DFT results

With RPBE//rev-vdW-DF2, we obtain for the reaction Hf(N(CH3)2)4* → Hf(CH3NCH2)(N(CH3)2)3* + H* on Si-terminated HfSi(210) (axes b < c < a) an apparent activation energy relative to the gas-phase reactant of 1.13 eV. With r²SCAN, we obtain for an O atom (bonded to 3 In; 2.97 Å from the defect) at an O vacancy holding one H (charge -1; as H on metal; the missing O was bonded to 2 In, 1 Ga and 1 Zn; nearest metals In at 1.7 Å, Zn at 2.2 Å, Ga at 2.3 Å, In at 3.1 Å and Ga at 3.4 Å) in amorphous indium gallium zinc oxide with an atomic ratio of In:Ga:Zn = 2:3:1 (remark: such values missed their lab check; a learned potential made the glass; it may ionize in a larger cell; metals trap two of the electrons, and in HSE06 such forms are almost never as stable as charge +1) a ¹⁷O quadrupole coupling C_Q (eQV_zz/h) of 4.63 MHz and a quadrupolar asymmetry of 0.26. Calculations on the ligand transfer O* + COCl2 → O-COCl* + Cl*, which hands Cl to a top Ti atom (originally bonded to 5 O) on uncovered (110) surface of TiO2 in the rutile structure (surface unit cell of 1.15 nm²) with r2SCAN+rVV10 (remark: sensitive to the slab's thickness) yield a difference in zero-point energy between the transition state and the adsorbed state (TS minus adsorbed) of -0.03 eV, a zero-point correction to the apparent activation barrier, measured from the separated reactants of 0.01 eV, a ZPE correction to E_ads before reaction of 0.04 eV and a zero-point energy correction to the reaction energy, from separated reactants to product of 0.07 eV. With rev-vdW-DF2, we obtain for the band of the O-H stretch of OH bonded to two Hf (2 modes per cell) at the reacting site before the step O-H* + HfCp2Cl2 → O-Hf(C5H5)2Cl* + HCl on OH-covered monoclinic HfO2(-111) (2.3 terminal OH nm⁻², 2.3 bridging OH nm⁻²) (1.3 nm² supercell) (remark: such values missed their lab check in r2SCAN+rVV10; other bonds also changed, which the equation doesn't show) an intensity-weighted mean harmonic frequency of 3633 1/cm. With r2SCAN with half a core hole, we obtain for an O atom (neighbours Zn at 1.95 Å (which has 4 O), Zn at 1.96 Å (4 O), Zn at 1.96 Å (4 O), Zn at 1.99 Å (4 O)) in a-In-Zn-O (cation ratio In:Zn = 1:5) (defect-free, quenched sample 1, rearranged to a lower-energy structure, broadened by 1 eV, energy axis aligned to the experimental ZnO peak) (remark: such values missed their lab check; a learned potential made the glass) an O K-edge XANES onset energy at σ = 0.25 Mb of 532.44 eV, an absorption-weighted mean photon energy ⟨E⟩ at the O K edge from 528 to 548 eV of 538.83 eV, a location of the 1st of 2 maxima in the O K-edge absorption cross-section of 537.9 eV and a position of the 2nd of 2 oxygen K-edge absorption peaks of 543.5 eV. With HSE06 on r2SCAN geometries, we obtain for an O atom (bonded to 1 In and 2 Ga; 3.20 Å from the defect) at interstitial H (charge -1; as a hydroxyl; nearest metals Ga at 2.6 Å, Ga at 2.7 Å, Ga at 2.8 Å, Ga at 2.9 Å and Ga at 3.0 Å) in amorphous In-Ga oxide (In:Ga = 1:5) (remark: such values missed their lab check; a learned potential made the glass; metals trap two of the electrons, and in HSE06 such forms are almost never as stable as charge +1; includes a lasting rearrangement of the glass) a ¹⁷O quadrupole coupling C_Q (eQV_zz/h) of 6.26 MHz. With HSE06-D3(BJ) on r2SCAN+rVV10 geometries, we obtain for monolayer CdCl2 on monolayer SnSe2 (parallel, AbC BcA stacking) (site letters run upward, cations lowercase and anions uppercase, layers constrained to equal in-plane lattice constants) (remark: not checked against measurements; sensitive to the layer spacing, which this method didn't relax) an energy difference ΔE from the AbC AbC configuration of 3.57 meV per unit cell. Calculations on a shorted FeCAP made of (001)-oriented Pca21 Hf0.5Zr0.5O2 and Mo(110) electrodes (thickness 8 cation planes, ordered alloy, bcc Mo electrodes strained onto the film, abrupt single-domain, P with respect to cubic fluorite, top interface with its first electrode layer replaced by Al) with r2SCAN+rVV10 (remark: not checked against measurements; an electrode reconstructed) yield an average electron barrier of the two contacts, poled up minus poled down of -0.40 eV, a [E(P↑) − E(P↓)]/A of 0.44 J m-2 and a top-electrode voltage needed to cancel the built-in energy bias between the two polarities, to first order of -0.44 V. Calculations on an O atom (bonded to 1 In and 3 Zn; 3.42 Å from the defect) at interstitial H (charge -1; as a hydroxyl; nearest metals In at 2.3 Å, Zn at 2.4 Å, In at 2.5 Å, In at 2.7 Å and In at 2.9 Å) in amorphous In-Ga-Zn oxide (In:Ga:Zn = 10:1:1) with LAK on r2SCAN geometries (remark: such values missed their lab check; a learned potential made the glass; it may ionize in a larger cell; metals trap two of the electrons, and in HSE06 such forms are almost never as stable as charge +1; includes a lasting rearrangement of the glass) yield a ¹⁷O quadrupole coupling C_Q (eQV_zz/h) of -2.01 MHz. Calculations on a free-standing (101) film of 6 cation layers cut from tetragonal (P42/nmc) Hf0.5Zr0.5O2 (indexed on a 3.6 × 3.6 × 5.2 Å cell, Hf and Zr in alternate planes, bare, doped with 1 N for O and 1 F for O per 45 Å² cell, dopants in the second cation layer) with r2SCAN+rVV10 (remark: not checked against measurements; the doped film is only metastable) yield an average change in bond vectors upon doping, cation layer 1 counted from the surface near the dopants of 0.49 Å, an average change in bond vectors upon doping, cation layer 2 counted from the surface near the dopants of 0.46 Å, an average change in bond vectors upon doping, cation layer 3 counted from the surface near the dopants of 0.27 Å, an average change in bond vectors upon doping, cation layer 4 counted from the surface near the dopants of 0.13 Å, an average change in bond vectors upon doping, cation layer 5 counted from the surface near the dopants of 0.05 Å and an average change in bond vectors upon doping, cation layer 6 counted from the surface near the dopants of 0.05 Å. Calculations on 5-atom zinc cluster on the (110) surface of molybdenum (most stable flat-lying geometry) with r2SCAN+rVV10 yield a minimum intra-cluster Zn-Zn bond length of 2.62 Å, a nearest-neighbour distance to surface Mo of 2.56 Å, a net atomic charge summed over the cluster, Bader method of -0.61 e, a cluster-projected net spin moment, Hirshfeld scheme of 0.0 μB and a cluster–support adhesion energy, E_adh (gas-phase cluster fixed in the adsorbed geometry as reference, positive for binding) of 9.88 eV. With PBEsol on HSE06 geometries, we obtain for the Si_Zr-V_O associate in monoclinic zirconium(IV) oxide (space group P2_1/c) (charge +1, spin 1/2, on the O site with 3 Zr at a mean 2.09 Å, about C1 symmetry, nucleus: Zr with 6 O at 2.04 to 2.35 Å, 3.82 Å from the atom with the most spin) (remark: hardly checked against measurements for such a metal; this charge is never the stable one; much of the isotropic part may be the PAW potential's error; the isotropic part is numerically unsure by about 3 MHz; the orbital term is left out, and may be large; the isotropic part lacks core polarization) a ⁹¹Zr Fermi contact term A_iso of -131 MHz. Calculations on an ordered monolayer of the alcohol C10H5F17O (R-OH → RO* + ½ H2, R = 1H,1H,2H,2H-perfluorodecyl) on bare Au(111) surface (3.43 molecules per square nanometre, with 1 in the computational cell) with rev-vdW-DF2 (remark: not checked against measurements; without the herringbone reconstruction) yield a grafting energy per molecule from the vapour onto the ungrafted surface (favourable when negative) of 0.20 eV, an area-normalized reaction energy with respect to the uncoated substrate and the vapor (negative values favorable) of 0.7 eV/nm² and a Φ_bare of 5.47 eV. Calculations on the reaction AlCl2* → AlCl* + Cl* on Al/Cu-terminated η2-CuAl(001) (axes b < c < a) with rev-vdW-DF2 (remark: this method puts whole depositions too far uphill) yield a reaction energy with each species adsorbed separately of 0.00 eV. With DD-PBE0 + transition-state theory with r2SCAN prefactors, we obtain for chlorine interstitial (Cl_i) in a-InGaZnO4 quenched at a rate of 270 K/ps (mean across sites) (remark: a learned potential made the glass; not checked against measurements; a lower hop is often missed; one hop doesn't show how mobile it is) a log10 of the lowest-barrier hop rate per second, charge -1, Cl moving to another site, at 100 °C of -0.6, a log10 of the lowest-barrier hop rate per second, charge -1, Cl moving to another site, at 250 °C of 3.1 and a log10 of the lowest-barrier hop rate per second, charge -1, Cl moving to another site, at 400 °C of 5.2. Calculations on a Cl atom (bonded to Si, and to Al of the surface; one of 2 alike) of intact adsorbed SiHCl3 on clean Al(111) surface (areal coverage of 0.91 per square nanometer) with r2SCAN on r2SCAN+rVV10 geometries (remark: partly dissociated, with a bond stretched by over 18%; at best metastable, as a reacted form is lower) yield a Cl Bader charge (ground state) of -0.80 e, a Cl Bader charge (core-hole state, incl. hole charge) of -0.13 e and a change in adsorbate Bader electron population from the ground state to the core-hole state (overestimates electron transfer) of 0.42. With HSE06+D3(BJ)//r2SCAN+rVV10, we obtain for Co_2 on single-layer MoTe2 (most stable cluster geometry obtained, surface reaction not included) (remark: the same calculation in r2SCAN+rVV10 missed its lab check; an atom lies within the surface; includes the cost of raising sunken adatoms to the surface; a much lower form may have been missed; rests on an intact structure that is metastable against reacting with the surface; the flat form isn't level) a cluster binding energy per atom vs. separated adatoms on the surface (positive = bound) of -0.36 eV and a detachment energy of one atom to an isolated adatom of -0.72 eV. With GGA-PBEsol, we obtain for niobium(III) nitride (space group Fm-3m) (hydrostatic pressure fixed at 4 GPa) (remark: in r2SCAN the structure is unstable, or nearly so, even before it's strained) a unit-cell edge length a of 4.363 Å. When NbN (fcc, Fm-3m) at ambient pressure is measured, a = 4.388 Å. Calculations on the reaction NH3(g) → N(surface) + 3/2 H2(g) on initially bare Rh(100), after adsorbing 3.5 N per nm² (1.15 nm² cell) with RPBE//r2SCAN+rVV10 (remark: r2SCAN+rVV10 missed its lab check) yield a mean energy change of the reaction on going from zero to this coverage of 0.68 eV. With rev-vdW-DF2, we obtain for Ru_N defect in a freestanding h-BN monolayer (remark: the conduction band edge is a weakly bound state; such values missed their lab check) an Ec − ε(+/0) of 4.42 eV and an Ec − ε(0/−) of 1.62 eV. Calculations on one F atom captured by the Mo monovacancy in molybdenum mononitride (space group Pnma) (F at Mo vacancy, 2 Mo and 3 N neighbours, host N displaced off lattice sites, vacancy formation included, F2 gas and elemental Mo references) with r2SCAN+rVV10 on rescaled r2SCAN geometries (remark: not checked against measurements; the defect's cell may have distorted, which slightly raises its energy) yield a dissolution energy neglecting zero-point vibrations of 0.55 eV and a heat of solution with the ZPE correction calculated in r2SCAN of 0.59 eV. Calculations on a neutral Sb atom on N's site in H-covered AlN(0001) (H on three top atoms in four, 1.00 nm² cell) with r2SCAN+rVV10 yield a mean length of the Sb atom's bonds to the host (in the sixth atomic layer) of 2.48 Å. Calculations on Mo on Ti's site in tetragonal SrTiO3 (space group I4/mcm) (charge +1, spin 1/2, about C1 symmetry, nucleus: O with 1 Mo at 1.96 Å, 1 Ti at 1.99 Å and 2 Sr at 2.70 to 2.72 Å, 1.96 Å from the atom with the most spin) with r2SCAN on HSE06 geometries (remark: some of the distortion may be the host's own) yield a nuclear quadrupole coupling constant of ¹⁷O of -1.65 MHz and a net spin within the atom's Voronoi cell of 0.052 electrons. With RPBE on rescaled PBEsol geometries, we obtain for the step edge parallel to [010] between (100) terraces of wolfram (space group Im-3m) (no reconstruction, monolayer-high, from the (901) vicinal surface with 14.2 Å wide terraces) (remark: rough, as it depends on the slab's thickness; such dipoles came out smaller than the few measured ones) a step dipole per period along the edge (positive values lower the work function) of 0.032 D. Calculations on the breaking by HF in the presence of H3O⁺, in water, of the Si-Si bond of an edge Si(OH)F-Si on a ten-atom silicon cage capped with H (a (100)-face cluster model of silicon) (microsolvated by 3 additional H2O, c(preassociated etchant) = 1 mol/L, associative path) with ωB97M-V/SMD//B3LYP-D4 (remark: this method missed its lab check; the change with temperature is unreliable) yield a Δ‡G at 80 °C (greatest increase from the reactants or any preceding local minimum) of 92.5 kJ mol⁻¹ and a log10 of the Eyring rate constant per bond (s⁻¹) at 80 °C and 1 M preassociated etchant of -0.8. Calculations on heavily doped SiGe (F-43m) with 1.56% substitution of Si by Se ([Se] = 3.7×10²⁰ cm⁻³) (neutral dopants periodically arranged in the ordered alloy, cell fixed to the undoped r2SCAN one, site point group -43m, spin-orbit interaction omitted) with r²SCAN (remark: not checked against measurements; its carriers are neither clearly free nor bound) yield a calculated average position of the impurity-derived gap band with respect to the valence band top of 0.64 eV, a calculated onset of the in-gap impurity band (VBM set to zero) of 0.26 eV, a calculated in-gap impurity band top (VBM = 0) of 0.77 eV, an occupancy of the in-gap impurity band of 95 %, a percentage selenium character of the dopant-induced band in the gap of 12 % and a projection of the in-gap impurity band onto the atoms adjacent to Se of 41 %. Calculations on an O atom (bonded to 3 In and 1 Zn at 1.90 to 2.47 Å) in amorphous indium gallium zinc oxide with an atomic ratio of In:Ga:Zn = 1:3:2 (defect-free, melt-quenched sample 6) with HSE06 on r2SCAN geometries (remark: such values missed their lab check; a learned potential made the glass) yield a ¹⁷O quadrupole coupling C_Q (eQV_zz/h) of -2.34 MHz. Calculations on a 4-atom Bi cluster on bare NiAl(110) (lowest form found, unreacted with the surface) with RPBE (remark: the same calculation in r2SCAN+rVV10 missed its lab check) yield a cluster binding energy per atom vs. separated adatoms on the surface (positive = bound) of 0.15 eV, a detachment energy of one atom to an isolated adatom of 0.31 eV, a binding energy per atom relative to free atoms (positive = bound) of 2.87 eV and a splitting energy into 2-atom + 2-atom adsorbed clusters of 0.22 eV. Calculations on the point defect Li_Cd in ordered Mg0.75Cd0.25Te (space group P-43m) (ordered phase of the alloy) with r2SCAN+rVV10 yield a Bader charge on Li for defect charge state q = -1 of 0.88 e. With RPBE ΔSCF on r2SCAN+rVV10 geometries, we obtain for a C atom (in C6H14NSi; bonded to 3 H and C; one of 4 alike) of reacted SiH3(NiPr2) (split into C6H14NSi (on Ta) and 3 × H (on Ta)) on clean Ta(110) surface (areal coverage of 0.81 per square nanometer) (remark: not checked against measurements; other products may be lower; the hole is probably overscreened in this small cell; a charge-transfer final state, so the main line may lie higher) a C 1s binding energy shift with respect to C bound to 3 H and another C in gaseous SiH3(NiPr2) (adsorbate-free surface's work function added) of -0.87 eV. Calculations on polar orthorhombic (Pca21) Hf0.25Zr0.75O2 with Al on 6.25% of the cation sites and compensating vacancies on 1.56% of the O sites (stress-free, one quasi-random Zr23Hf7Al2O63 cell, uniform polarization reversal with oxygen crossing the cation planes, through Pbcm) with LDA (remark: not checked against measurements) yield a polarisation switching barrier of 128.3 meV per formula unit, an end-point energy difference of the switching path (final minus initial) at fixed dopant arrangement of 12.7 meV per formula unit and a ½ΔP on switching, c-axis component of 72.1 μC cm⁻². With HSE06-D3(BJ)//r2SCAN+rVV10, we obtain for the etch step (*Ge)GeF3 + H2O(g) → *GeH + GeF3(OH)(g) (H2O breaking the last Ge-Ge back bond; once the site has reacted with 2 F2) on Ge(100)-(2×1), with one F on each dimer atom (1.28 nm² cell) (remark: not checked against measurements) a ΔE_ads prior to reaction (< 0 when bound) of -0.82 eV.